DFT results

| Crystal | Symmetry | Method | V/N [Å^3/atom] |
|---|---|---|---|
| cubic In3GaP4 | P-43m | r²SCAN | 24.3 |